Simulation summary

Task: estimate the LDA result for HfRuCoAl in F-43m.
Answer: density of states N(E) averaged over approximately E$_F$ ± 0.4 eV 0.268 states/eV per atom

Task: estimate the PBEsol result for a $\mathrm{Cu_{Mn}}$ center in Heusler Co$_2$MnGa in Fm-3m, No. 225 (1 out of 8).
Answer: density of states N(E) averaged over approximately E$_F$ ± 0.4 eV 0.745 states/eV per atom, spin polarization around the Fermi energy 33.65 %, net magnetic moment of the simulation cell (spin only) 31.21 μB and largest on-site spin moment 2.715 μB